Simulation summary

r2SCAN+rVV10 gives Be2Si2P3As (space group Pm) (P1 order with 50% unlike pairs) (remark: doubtful: the gap is so narrow that the bands may be inverted) an electron effective mass m* of 0.26 mₑ.
r2SCAN predicts that InGaS3 (space group P61) (at 4.5 GPa) (remark: doubtful) has an electron effective mass m* of 0.68 mₑ.
r2SCAN predicts that thortveitite-type indium germanate (space group C2/m, no. 12) (+4.5% shear, axes [001] and [010]) has an electron effective mass m* of 0.26 mₑ.
r2SCAN gives C12H14N4O6Cd (space group P-1, no. 2) an electron effective mass m* of 1.77 mₑ.
r2SCAN-L gives ordered Mg0.5Zn0.5O (space group I-42d, no. 122) (+1.5% (001) biaxial strain, out-of-plane dimension fixed) an electron effective mass m* of 0.29 mₑ.
r2SCAN+D3(BJ) gives ZrTeS4 (space group P2/m) (remark: doubtful) an electron effective mass m* of 0.51 mₑ.
LDA gives Si2H2Cl4 (space group P21/c, no. 14) (remark: doubtful) an electron effective mass m* of 1.34 mₑ.
LDA predicts that gallium niobate (GaNbO4) (space group C2/m, no. 12) (under uniaxial strain of -0.75% in the [100] direction) has an electron effective mass m* of 1.68 mₑ.